| crystal | space group | case | method | remark | solute–vacancy binding enthalpy at 0 K (positive when the pair is bound) [eV] |
|---|---|---|---|---|---|
| titanium monosilicide | Pnma | silver diffusion via vacancies, on the Si site, paired with a V_Si, axes b < c < a | PBEsol on r²SCAN geometries | not checked against measurements | 0.03 |
| Ti2CN | I41/amd | La migration by the vacancy mechanism, an ordered alloy, on Ti's site, paired with a vacancy of Ti | PBEsol on r²SCAN geometries | not checked against measurements | 0.57 |
| Ni2Al3 | P-3m1 | calcium diffusion via vacancies, replacing nickel, with a nickel-site vacancy as its partner | r²SCAN | not checked against measurements; the host rearranges differently round the pair and the lone vacancy; in the lowest pair an atom of Al has filled the Ni vacancy and left its own site empty | 2.75 |
| platinum dialuminide | Fm-3m | iron diffusion via vacancies, replacing aluminum, with an aluminum-site vacancy as its partner | PBEsol on r²SCAN geometries | not checked against measurements | -0.02 |
| niobium trialuminide | I4/mmm | silicon diffusion via vacancies, replacing aluminum, with an aluminum-site vacancy as its partner | r²SCAN | not checked against measurements | 0.32 |
| ScAl | Pm-3m | calcium diffusion via vacancies, replacing scandium, with a scandium-site vacancy as its partner | r²SCAN | not checked against measurements | 0.12 |
| rhodium silicide | Pnma | cobalt diffusion via vacancies, Rh sublattice, paired with V_Rh, lattice parameters b < a < c | RPBE on r²SCAN geometries | not checked against measurements | 0.05 |
| NiSi2 | Fm-3m | K migration by the vacancy mechanism, on Si's site, paired with a vacancy of Si | optB86b-vdW on r²SCAN geometries | not checked against measurements | 1.80 |
| iridium dioxide | P4_2/mnm | hafnium diffusion via vacancies, replacing iridium, with an iridium-site vacancy as its partner | optB86b-vdW on r²SCAN geometries | not checked against measurements; a structure wasn't relaxed in its final electronic state | 0.13 |
| trimolybdenum silicide | Pm-3n | sodium diffusion via vacancies, replacing molybdenum, with a molybdenum-site vacancy as its partner | r²SCAN | not checked against measurements | 1.04 |
| titanium diboride | P6/mmm | lithium diffusion via vacancies, replacing titanium, with a titanium-site vacancy as its partner | PBEsol on r²SCAN geometries | not checked against measurements; may not be converged with the cell's size | -0.41 |
| HfB2 | P6/mmm | Mo migration by the vacancy mechanism, on Hf's site, paired with a vacancy of Hf | PBEsol on r²SCAN geometries | not checked against measurements; may not be converged with the cell's size | 0.58 |
| molybdenum mononitride | Pnma | palladium diffusion via vacancies, on the Mo site, paired with a V_Mo, axes b < c < a | optB86b-vdW on r²SCAN geometries | not checked against measurements; the perfect host can distort, which makes this less sure; a structure wasn't relaxed in its final electronic state | 0.26 |
| niobium(IV) carbide | Fm-3m | cadmium diffusion via vacancies, replacing niobium, with a niobium-site vacancy as its partner | RPBE on r²SCAN geometries | not checked against measurements; the ideal crystal is unstable in this method | -0.03 |
| Ru2Al3 | I4/mmm | tin diffusion via vacancies, starting from Sn_Ru + V_Ru, lowest-energy pair with Sn moved to the Al site | optB86b-vdW on r²SCAN geometries | not checked against measurements; the host rearranges differently round the pair and the lone vacancy | 0.55 |
| niobium disilicide | P6_222 | nickel diffusion via vacancies, replacing silicon, with a silicon-site vacancy as its partner | RPBE on r²SCAN geometries | not checked against measurements | -0.02 |
| Ta2AlC | P6_3/mmc | beryllium diffusion via vacancies, replacing aluminum, with an aluminum-site vacancy as its partner | RPBE on r²SCAN geometries | not checked against measurements | -0.06 |
| OsAl | Pm-3m | manganese diffusion via vacancies, replacing aluminum, with an aluminum-site vacancy as its partner | optB86b-vdW on r²SCAN geometries | not checked against measurements; in the lowest pair an atom of Os has filled the Al vacancy and left its own site empty | 0.01 |
| trinickel silicide | Pm-3m | cadmium diffusion via vacancies, replacing nickel, with a nickel-site vacancy as its partner | PBEsol on r²SCAN geometries | not checked against measurements | 0.46 |
| AuAl2 | Fm-3m | Si migration by the vacancy mechanism, on Al's site, paired with a vacancy of Al | optB86b-vdW on r²SCAN geometries | not checked against measurements | 0.22 |
| tungsten carbide | P-6m2 | iridium diffusion via vacancies, replacing tungsten, with a tungsten-site vacancy as its partner | optB86b-vdW on r²SCAN geometries | not checked against measurements | 0.66 |
| Mo3Al | Pm-3n | Ni migration by the vacancy mechanism, on Mo's site, paired with a vacancy of Mo | optB86b-vdW on r²SCAN geometries | not checked against measurements | 0.53 |
| ditantalum nitride | P-31m | beryllium diffusion via vacancies, replacing tantalum, with a tantalum-site vacancy as its partner | PBEsol on r²SCAN geometries | not checked against measurements | 0.28 |
| ruthenium aluminide | Pm-3m | bismuth diffusion via vacancies, replacing aluminum, with an aluminum-site vacancy as its partner | optB86b-vdW on r²SCAN geometries | not checked against measurements; a structure wasn't relaxed in its final electronic state; the vacancy wasn't relaxed in its final electronic state; in the lowest pair an atom of Ru has filled the Al vacancy and left its own site empty | 0.57 |